First-principles data

| formula | symmetry | system | functional | remark | result |
|---|---|---|---|---|---|
| Ba$_{3}$TaN$_{3}$ | Cmcm, orthorhombic | - | SG4 | - | mean electron mass 0.36 m_e |
| Ag$_{2}$Ti$_{2}$HfS$_{6}$ | P$\bar{3}$1m, trigonal | neutral vacancy on the sulfur sublattice (VS), 33-atom cell | DFT-LDA | - | density of states within about 0.4 eV of the Fermi level 0.551 states/eV per atom |
| RbYIn$_{2}$I$_{6}$ | R3, rhombohedral | neutral yttrium interstitial ($\mathrm{Y_{i}}$), 30-atom cell, from the pure elements | DFT-LDA | doubtful: it includes the strain energy of another functional's geometry | defect formation energy 0.10 eV |
| rhombohedral Sb2Te3 | R-3m | Nb substituting for Sb, 1 in 14 | r2SCAN0 | - | net spin moment of the cell 2 μB; largest spin moment on one atom 1.545 μB |